Simulation summary

| Formula | System | Method | Remark | Piezoelectrically stiffened longitudinal sound velocity along the c axis [km/s] |
|---|---|---|---|---|
| La-doped wurtzite GaN with La on 8.33% of cation sites | (0001) film, -1% biaxial strain, one Ga<sub>44</sub>La<sub>4</sub>N<sub>48</sub> SQS | r2SCAN+rVV10 | not checked against measurements | 7.53 |
| Y-doped wurtzite Al<sub>0.67</sub>Sc<sub>0.33</sub>N with Y on 8.33% of cation sites | (0001) film, -3% biaxial strain, one Al<sub>28</sub>Sc<sub>16</sub>Y<sub>4</sub>N<sub>48</sub> SQS | DFT-PBEsol | not checked against measurements | 8.48 |
| wurtzite AlN carrying Hf on the cation sublattice at 2.08% site occupancy and C on the anion sublattice at 2.08% site occupancy | zero external stress, random alloy modelled by one Al<sub>47</sub>HfCN<sub>47</sub> SQS | DFT (LDA) | - | 10.52 |
| Sc-doped wurtzite AlN with Sc on 41.7% of cation sites | (0001) film, +3% biaxial strain, one Al<sub>28</sub>Sc<sub>20</sub>N<sub>48</sub> SQS | r2SCAN+rVV10 | not checked against measurements | 7.96 |
| Sc-doped wurtzite GaN with Sc on 33.3% of cation sites, confined to alternate (0001) planes | variable-cell relaxation to zero stress, Ga<sub>32</sub>Sc<sub>16</sub>N<sub>48</sub> supercell | r2SCAN+rVV10 | not checked against measurements | 7.37 |
| wz-AlN containing Mg and Hf at overall cation-site fractions of 12.5% and 12.5%, with the dopants filling consecutive (0001) cation layers in turn | variable-cell relaxation to zero stress, Al<sub>36</sub>Mg<sub>6</sub>Hf<sub>6</sub>N<sub>48</sub> supercell | DFT-HSE06 | - | 8.74 |
| Lu-doped wurtzite GaN with Lu on 8.33% of cation sites | (0001) film, 0% biaxial strain, one Ga<sub>44</sub>Lu<sub>4</sub>N<sub>48</sub> SQS | DFT-r2SCAN | not checked against measurements | 7.30 |
| wurtzite AlN with 16.7% Mg and 16.7% Hf on the cation sublattice | (0001) film, +3% biaxial strain, one Al<sub>32</sub>Mg<sub>8</sub>Hf<sub>8</sub>N<sub>48</sub> SQS | r2SCAN+rVV10 | not checked against measurements | 7.28 |
| Mg-doped wurtzite BeO with Mg on 16.7% of cation sites | zero external stress, random alloy modelled by one Be<sub>40</sub>Mg<sub>8</sub>O<sub>48</sub> SQS | r2SCAN+rVV10 | not checked against measurements | 11.11 |
| Nd-doped wurtzite GaN with Nd on 4.17% of cation sites | zero external stress, random alloy modelled by one Ga<sub>46</sub>Nd<sub>2</sub>N<sub>48</sub> SQS | DFT-HSE06 | not checked against measurements | 7.78 |
| wurtzite GaN doped with Si (18.8% of cation sites), charge-compensated by cation vacancies (6.25% of cation sites) | zero external stress, random alloy modelled by one Ga<sub>36</sub>Si<sub>9</sub>N<sub>48</sub> SQS | DFT-HSE06 | not checked against measurements | 8.34 |
| Y-doped wurtzite Al<sub>0.75</sub>Sc<sub>0.25</sub>N with Y on 16.7% of cation sites | (0001) film, -3% biaxial strain, one Al<sub>28</sub>Sc<sub>12</sub>Y<sub>8</sub>N<sub>48</sub> SQS | DFT-r2SCAN | not checked against measurements | 8.41 |
| wurtzite Ga<sub>0.75</sub>Sc<sub>0.25</sub>N with oxygen substituted on 12.5% of anion sites and a compensating cation-vacancy concentration of 4.17% of cation sites | zero external stress, random alloy modelled by one Ga<sub>34</sub>Sc<sub>12</sub>N<sub>42</sub>O<sub>6</sub> SQS | DFT (LDA) | not checked against measurements | 7.01 |
| In-doped wurtzite Ga<sub>0.75</sub>Sc<sub>0.25</sub>N with In on 2.08% of cation sites | zero external stress, random alloy modelled by one Ga<sub>35</sub>Sc<sub>12</sub>InN<sub>48</sub> SQS | DFT-PBEsol | not checked against measurements | 7.11 |
| wurtzite GaN with 12.5% Li and 12.5% Ta on the cation sublattice | zero external stress, random alloy modelled by one Ga<sub>36</sub>Li<sub>6</sub>Ta<sub>6</sub>N<sub>48</sub> SQS | r2SCAN+rVV10 | not checked against measurements | 5.96 |
| Cd-doped wurtzite ZnO with Cd on 16.7% of cation sites | zero external stress, random alloy modelled by one Zn<sub>40</sub>Cd<sub>8</sub>O<sub>48</sub> SQS | DFT-PBEsol | not checked against measurements; the gap is narrow, which makes responses unsure | 5.92 |
| La-doped wurtzite AlN with La on 25% of cation sites | zero external stress, random alloy modelled by one Al<sub>36</sub>La<sub>12</sub>N<sub>48</sub> SQS | DFT-r2SCAN | - | 7.87 |
| wurtzite Al0.67Sc0.33N with Ca on 2.08% of the cation sites and O on 2.08% of the anion sites | stress-free, one quasi-random Al31Sc16CaN47O cell | DFT-PBEsol | - | 8.37 |
| Y-doped wurtzite Al<sub>0.75</sub>Sc<sub>0.25</sub>N with Y on 8.33% of cation sites | (0001) film, 0% biaxial strain, one Al<sub>32</sub>Sc<sub>12</sub>Y<sub>4</sub>N<sub>48</sub> SQS | DFT-PBEsol | not checked against measurements | 8.38 |
| wurtzite AlN with 16.7% Ca and 16.7% Si on the cation sublattice | (0001) film, 0% biaxial strain, one Al<sub>32</sub>Ca<sub>8</sub>Si<sub>8</sub>N<sub>48</sub> SQS | DFT (LDA) | not checked against measurements | 9.69 |
| wurtzite ZnO doped with La (4.17% of cation sites), charge-compensated by cation vacancies (2.08% of cation sites) | zero external stress, random alloy modelled by one Zn<sub>45</sub>La<sub>2</sub>O<sub>48</sub> SQS | DFT-PBEsol | not checked against measurements | 6.02 |
| AlN (wurtzite), Sc content 33.3% of all cation sites, adjacent basal planes filled in turn by Sc | variable-cell relaxation to zero stress, Al<sub>32</sub>Sc<sub>16</sub>N<sub>48</sub> supercell | DFT-PBEsol | - | 9.03 |
| B-doped wurtzite Al<sub>0.75</sub>Sc<sub>0.25</sub>N with B on 8.33% of cation sites | zero external stress, random alloy modelled by one Al<sub>32</sub>Sc<sub>12</sub>B<sub>4</sub>N<sub>48</sub> SQS | DFT-r2SCAN | - | 9.37 |
| wurtzite AlN with Yb on 25% of the cation sites | stress-free, one quasi-random Al36Yb12N48 cell | DFT (LDA) | - | 7.25 |